{"formula": "rutile-type TiO2 with 2 substitutional Al on the Ti sublattice and 1 vacancy on the O sublattice per 16-formula-unit cell", "case": "lowest-energy config. found, (110) film, ε_biaxial = +1%, SG Cm, ideal rutile axes a ≤ b", "xc": "GGA-PBEsol", "remark": "the same calculation in r2SCAN+rVV10 missed its lab check; the rutile cell can't hold a distortion that may lower it; for one orientation of the dopants; the cell is polar, so this may be a frozen ferroelectric's response; r2SCAN+rVV10 missed a lab check of how strain shifts anatase's soft mode; undoped rutile TiO2 comes out much too soft", "frequency of the a-polarised soft phonon [cm^-1]": 67, "ω_soft (E ∥ b) [cm^-1]": 67, "polar soft-mode frequency ωSM along c [cm^-1]": 87, "fraction of the a-axis ionic permittivity due to the soft mode": 0.40, "soft-mode fraction of the ionic dielectric constant along b": 0.40, "fraction of the c-axis ionic permittivity due to the soft mode": 0.36}
{"formula": "rutile TiO2 with 2 Sc_Ti and 2 H_i per 8-f.u. cell", "case": "most stable of the configurations tested, unstressed P1 structure, axes as in ideal rutile with a ≤ b", "xc": "r2SCAN+rVV10", "remark": "this method missed its lab check; undoped rutile TiO2 comes out much too soft", "frequency of the a-polarised soft phonon [cm^-1]": 120, "ω_soft (E ∥ b) [cm^-1]": 209, "polar soft-mode frequency ωSM along c [cm^-1]": 278, "fraction of the a-axis ionic permittivity due to the soft mode": 0.16, "soft-mode fraction of the ionic dielectric constant along b": 0.22, "fraction of the c-axis ionic permittivity due to the soft mode": 0.22}
{"formula": "anatase-type TiO2 with Ti-site co-doping by 1 Er and 1 Ta per 8 formula units", "case": "stress-free P1 structure, lowest-energy arrangement identified, parent anatase axes, a ≤ b", "xc": "GGA-PBEsol", "remark": "the same calculation in r2SCAN+rVV10 missed its lab check; the cell is polar, so this may be a frozen ferroelectric's response", "frequency of the a-polarised soft phonon [cm^-1]": 125, "ω_soft (E ∥ b) [cm^-1]": 118, "polar soft-mode frequency ωSM along c [cm^-1]": 265, "fraction of the a-axis ionic permittivity due to the soft mode": 0.22, "soft-mode fraction of the ionic dielectric constant along b": 0.23, "fraction of the c-axis ionic permittivity due to the soft mode": 0.20}
{"formula": "rutile TiO2 with 2 Y_Ti and 2 Li_i per 8-f.u. cell", "case": "lowest arrangement found, stress-free, space group Ima2, the ideal rutile cell's axes a ≤ b", "xc": "GGA-PBEsol", "remark": "the same calculation in r2SCAN+rVV10 missed its lab check; functionals disagree on how polar it is; the cell is polar, so this may be a frozen ferroelectric's response; undoped rutile TiO2 comes out much too soft", "frequency of the a-polarised soft phonon [cm^-1]": 95, "ω_soft (E ∥ b) [cm^-1]": 95, "polar soft-mode frequency ωSM along c [cm^-1]": 102, "fraction of the a-axis ionic permittivity due to the soft mode": 0.12, "soft-mode fraction of the ionic dielectric constant along b": 0.12, "fraction of the c-axis ionic permittivity due to the soft mode": 0.48}
{"formula": "anatase-phase TiO2", "case": "(100) film at -0.5% biaxial strain, space group Imma, the ideal anatase cell's axes", "xc": "LDA", "remark": "the same calculation in r2SCAN+rVV10 missed its lab check; r2SCAN+rVV10 missed a lab check of how strain shifts anatase's soft mode", "frequency of the a-polarised soft phonon [cm^-1]": 229, "ω_soft (E ∥ b) [cm^-1]": 250, "polar soft-mode frequency ωSM along c [cm^-1]": 352, "fraction of the a-axis ionic permittivity due to the soft mode": 0.78, "soft-mode fraction of the ionic dielectric constant along b": 0.72, "fraction of the c-axis ionic permittivity due to the soft mode": 1}
{"formula": "Ruddlesden-Popper-type Sr4Ti3O10", "case": "(001) film clamped to the lattice of SrMoO3, space group Aea2, the ideal Ruddlesden-Popper cell's axes a ≤ b", "xc": "LDA", "remark": "the same calculation in r2SCAN+rVV10 missed its lab check; the cell is polar, so this may be a frozen ferroelectric's response; r2SCAN+rVV10 missed a lab check of how strain shifts anatase's soft mode", "frequency of the a-polarised soft phonon [cm^-1]": 114, "ω_soft (E ∥ b) [cm^-1]": 114, "polar soft-mode frequency ωSM along c [cm^-1]": 181, "fraction of the a-axis ionic permittivity due to the soft mode": 0.29, "soft-mode fraction of the ionic dielectric constant along b": 0.29, "fraction of the c-axis ionic permittivity due to the soft mode": 0.23}
{"formula": "perovskite cell of 8 CaTiO3 units with 4 of its titanium atoms replaced by tin", "case": "single SQS, zero stress, space group P1, pseudocubic axes with a ≤ b ≤ c", "xc": "GGA-PBEsol", "remark": "the same calculation in r2SCAN+rVV10 missed its lab check; the cell is polar, so this may be a frozen ferroelectric's response", "frequency of the a-polarised soft phonon [cm^-1]": 111, "ω_soft (E ∥ b) [cm^-1]": 265, "polar soft-mode frequency ωSM along c [cm^-1]": 136, "fraction of the a-axis ionic permittivity due to the soft mode": 0.46, "soft-mode fraction of the ionic dielectric constant along b": 0.09, "fraction of the c-axis ionic permittivity due to the soft mode": 0.09}
{"formula": "rutile TiO2:Be (1 Be_Ti + 1 Be_i per 8 f.u.)", "case": "most stable of the configurations tested, unstressed P1 structure, axes as in ideal rutile with a ≤ b", "xc": "r2SCAN+rVV10", "remark": "this method missed its lab check; the rutile cell is partly reconstructed; the cell is polar, so this may be a frozen ferroelectric's response; undoped rutile TiO2 comes out much too soft", "frequency of the a-polarised soft phonon [cm^-1]": 45, "ω_soft (E ∥ b) [cm^-1]": 45, "polar soft-mode frequency ωSM along c [cm^-1]": 229, "fraction of the a-axis ionic permittivity due to the soft mode": 0.55, "soft-mode fraction of the ionic dielectric constant along b": 0.39, "fraction of the c-axis ionic permittivity due to the soft mode": 0.26}
{"formula": "SrTiO3 with the perovskite structure", "case": "(110) film at +3% biaxial strain, space group Cc, pseudocubic axes a ≤ b", "xc": "GGA-PBEsol", "remark": "the same calculation in r2SCAN+rVV10 missed its lab check; the cell is polar, so this may be a frozen ferroelectric's response; r2SCAN+rVV10 missed a lab check of how strain shifts anatase's soft mode; omits the quantum motion that keeps real SrTiO3 non-polar", "frequency of the a-polarised soft phonon [cm^-1]": 96, "ω_soft (E ∥ b) [cm^-1]": 96, "polar soft-mode frequency ωSM along c [cm^-1]": 62, "fraction of the a-axis ionic permittivity due to the soft mode": 0.16, "soft-mode fraction of the ionic dielectric constant along b": 0.16, "fraction of the c-axis ionic permittivity due to the soft mode": 0.30}
{"formula": "(In, Ta) co-doped SrTiO3 perovskite (1 In and 1 Ta on Ti sites per 4 f.u.)", "case": "most favorable arrangement found, cell and ions relaxed, space group P1, referred to pseudo-cubic axes a ≤ b ≤ c", "xc": "LDA", "remark": "the same calculation in r2SCAN+rVV10 missed its lab check; the cell is polar, so this may be a frozen ferroelectric's response; omits the quantum motion that keeps real SrTiO3 non-polar", "frequency of the a-polarised soft phonon [cm^-1]": 91, "ω_soft (E ∥ b) [cm^-1]": 41, "polar soft-mode frequency ωSM along c [cm^-1]": 75, "fraction of the a-axis ionic permittivity due to the soft mode": 0.19, "soft-mode fraction of the ionic dielectric constant along b": 0.22, "fraction of the c-axis ionic permittivity due to the soft mode": 0.16}
{"formula": "rutile TiO2 with 2 La for Ti and 2 F for O in 8 formula units", "case": "lowest arrangement found, stress-free, space group P1, the ideal rutile cell's axes a ≤ b", "xc": "GGA-PBEsol", "remark": "the same calculation in r2SCAN+rVV10 missed its lab check; the rutile cell is partly reconstructed; undoped rutile TiO2 comes out much too soft", "frequency of the a-polarised soft phonon [cm^-1]": 160, "ω_soft (E ∥ b) [cm^-1]": 160, "polar soft-mode frequency ωSM along c [cm^-1]": 130, "fraction of the a-axis ionic permittivity due to the soft mode": 0.14, "soft-mode fraction of the ionic dielectric constant along b": 0.13, "fraction of the c-axis ionic permittivity due to the soft mode": 0.18}
{"formula": "rutile-type TiO2 with 2 substitutional Al on the Ti sublattice and 1 vacancy on the O sublattice per 8-formula-unit cell", "case": "Cm configuration, lowest in energy of those found, (110) film with in-plane lattice 50% of the way from unstrained to MoO2-matched, axes in the ideal rutile setting, b ≥ a", "xc": "r2SCAN+rVV10", "remark": "this method missed its lab check; the cell is polar, so this may be a frozen ferroelectric's response; r2SCAN+rVV10 missed a lab check of how strain shifts anatase's soft mode; undoped rutile TiO2 comes out much too soft", "frequency of the a-polarised soft phonon [cm^-1]": 219, "ω_soft (E ∥ b) [cm^-1]": 219, "polar soft-mode frequency ωSM along c [cm^-1]": 116, "fraction of the a-axis ionic permittivity due to the soft mode": 0.32, "soft-mode fraction of the ionic dielectric constant along b": 0.32, "fraction of the c-axis ionic permittivity due to the soft mode": 0.31}
{"formula": "CaTiO3 with the perovskite structure", "case": "(001)-oriented film under -2% biaxial strain, space group Pm, pseudocubic axes with a ≤ b", "xc": "GGA-PBEsol", "remark": "the same calculation in r2SCAN+rVV10 missed its lab check; the cell is polar, so this may be a frozen ferroelectric's response; r2SCAN+rVV10 missed a lab check of how strain shifts anatase's soft mode", "frequency of the a-polarised soft phonon [cm^-1]": 155, "ω_soft (E ∥ b) [cm^-1]": 142, "polar soft-mode frequency ωSM along c [cm^-1]": 132, "fraction of the a-axis ionic permittivity due to the soft mode": 0.12, "soft-mode fraction of the ionic dielectric constant along b": 0.26, "fraction of the c-axis ionic permittivity due to the soft mode": 0.34}
{"formula": "perovskite cell of 8 SrTiO3 units with 6 of its titanium atoms replaced by hafnium", "case": "single SQS, zero stress, space group P21, pseudocubic axes with a ≤ b ≤ c", "xc": "r2SCAN+rVV10", "remark": "this method missed its lab check; the cell is polar, so this may be a frozen ferroelectric's response; omits the quantum motion that keeps real SrTiO3 non-polar", "frequency of the a-polarised soft phonon [cm^-1]": 179, "ω_soft (E ∥ b) [cm^-1]": 191, "polar soft-mode frequency ωSM along c [cm^-1]": 133, "fraction of the a-axis ionic permittivity due to the soft mode": 0.11, "soft-mode fraction of the ionic dielectric constant along b": 0.11, "fraction of the c-axis ionic permittivity due to the soft mode": 0.16}
{"formula": "anatase-type TiO2 with Ti-site co-doping by 1 La and 1 Ta per 8 formula units", "case": "stress-free P1 structure, lowest-energy arrangement identified, parent anatase axes, a ≤ b", "xc": "GGA-PBEsol", "remark": "the same calculation in r2SCAN+rVV10 missed its lab check; the cell is polar, so this may be a frozen ferroelectric's response", "frequency of the a-polarised soft phonon [cm^-1]": 123, "ω_soft (E ∥ b) [cm^-1]": 127, "polar soft-mode frequency ωSM along c [cm^-1]": 232, "fraction of the a-axis ionic permittivity due to the soft mode": 0.21, "soft-mode fraction of the ionic dielectric constant along b": 0.15, "fraction of the c-axis ionic permittivity due to the soft mode": 0.12}
{"formula": "periodic stack of TiO2 and SiO2 (100) layers sharing one rutile lattice", "case": "3/1 cation-layer period, stress-free, P2/m symmetry, axes of the parent rutile cell", "xc": "r2SCAN+rVV10", "remark": "this method missed its lab check; undoped rutile TiO2 comes out much too soft", "frequency of the a-polarised soft phonon [cm^-1]": 193, "ω_soft (E ∥ b) [cm^-1]": 193, "polar soft-mode frequency ωSM along c [cm^-1]": 107, "fraction of the a-axis ionic permittivity due to the soft mode": 0.37, "soft-mode fraction of the ionic dielectric constant along b": 0.61, "fraction of the c-axis ionic permittivity due to the soft mode": 0.17}